First-principles data

## F2 O4 V3 in Pmn2₁
r2SCAN+U results
K/μ: 2.17
compressional wave velocity: 8.31 km/s
vt: 4.44 km/s
mean sound velocity vm: 4.96 km/s
Debye characteristic temperature: 673 K
minimum lattice thermal conductivity κ_min: 2.0 W m⁻¹ K⁻¹

## Ag1 Ba1 La1 Te3 in P2₁/m
r2SCAN+rVV10 results
K/μ: 1.91
compressional wave velocity: 3.16 km/s
vt: 1.75 km/s
mean sound velocity vm: 1.95 km/s
Debye characteristic temperature: 177 K
minimum lattice thermal conductivity κ_min: 0.34 W m⁻¹ K⁻¹

## TiTa4Nb5 in P4/mmm
r2SCAN results
remark: metallic, and in good metals electrons carry most of the heat
K/μ: 4.10
compressional wave velocity: 4.48 km/s
vt: 1.92 km/s
mean sound velocity vm: 2.17 km/s
Debye characteristic temperature: 247 K
minimum lattice thermal conductivity κ_min: 0.67 W m⁻¹ K⁻¹

## Au1 Ba6 Zn5 in Cmmm
r2SCAN results
remark: metallic, and in good metals electrons carry most of the heat
K/μ: 1.68
compressional wave velocity: 2.83 km/s
vt: 1.63 km/s
mean sound velocity vm: 1.81 km/s
Debye characteristic temperature: 167 K
minimum lattice thermal conductivity κ_min: 0.33 W m⁻¹ K⁻¹

## Fe1 Mg1 O14 P4 V1 in P1
r2SCAN+U results
K/μ: 1.58
compressional wave velocity: 6.52 km/s
vt: 3.82 km/s
mean sound velocity vm: 4.23 km/s
Debye characteristic temperature: 545 K
minimum lattice thermal conductivity κ_min: 1.5 W m⁻¹ K⁻¹

## B2 Nb2 V1 in P4/mbm
r2SCAN results
remark: metallic, and in good metals electrons carry most of the heat
K/μ: 1.34
compressional wave velocity: 8.38 km/s
vt: 5.12 km/s
mean sound velocity vm: 5.66 km/s
Debye characteristic temperature: 741 K
minimum lattice thermal conductivity κ_min: 2.0 W m⁻¹ K⁻¹

## Rh1 Ru1 Y4 in C2/c
r2SCAN results
remark: metallic, and in good metals electrons carry most of the heat
K/μ: 3.05
compressional wave velocity: 3.82 km/s
vt: 1.82 km/s
mean sound velocity vm: 2.05 km/s
Debye characteristic temperature: 208 K
minimum lattice thermal conductivity κ_min: 0.48 W m⁻¹ K⁻¹

## As4 Fe2 Pd2 Zr3 in Pm
r2SCAN results
remark: metallic, and in good metals electrons carry most of the heat
K/μ: 2.02
compressional wave velocity: 5.13 km/s
vt: 2.80 km/s
mean sound velocity vm: 3.13 km/s
Debye characteristic temperature: 358 K
minimum lattice thermal conductivity κ_min: 0.88 W m⁻¹ K⁻¹